Computed values

Ca3Bi2 (P-3m1) by DFT (PBEsol) → calculated minimum vertical band gap 0.359 eV